Calculated properties

ordered Hg0.8Cd0.2O in No. 5
functional: HSE06+D3
calculated smallest direct gap: 1.70 eV
density: 11.06 g/cm^3

Zn2Tl5F13 in No. 139
functional: PET-MAD, harmonic (on a structure that the potential relaxed and DFT didn't)
frequency of the softest zone-centre optic mode with a machine-learning interatomic potential (negative when imaginary): -53 cm^-1
maximum phonon frequency at Γ from a machine-learned interatomic potential (no NAC): 507 cm^-1
lowest vibrational wavenumber among modes that double the unit cell (machine-learned force field, negative when imaginary): -75 cm^-1
frequency of the most unstable phonon mode with a machine-learned interatomic potential (negative, or 0 if all modes are stable): -75 cm^-1
upper limit of the phonon spectrum predicted by an ML potential: 510 cm^-1

CuLiTe in No. 216
functional: r2SCAN+rVV10
density: 5.57 g/cm^3
energy above the lowest-energy combination of other phases: 84 meV/atom
cohesive energy (E_coh): 3.29 eV per atom

iron(III) fluoride in No. 182
functional: r2SCAN+U
largest local moment: 4.09 Bohr magnetons
magnetization: 0.00 T
energy by which FM order is favored over the best competing order: -119 meV per magnetic atom
experiment: FeF3 (R-3c): saturation magnetisation 0.004 T (300 K); FeF3 (pyrochlore, Fd-3m): ordered moment 3.32 μB (for Fe, neutron diffraction)

Mg6Zr4As3Se7 in P-3m1
functional: r2SCAN+rVV10
net magnetization: 0.00 Bohr magnetons per atom

VNb4Ta3 in No. 229
functional: r²SCAN
atomic volume: 17.7 Å3/atom

WCrSi4N8 in No. 6
functional: r²SCAN
E_form: -1.04 eV per atom

ReHgCl6 in No. 163
functional: HSE
calculated Eg: 2.52 eV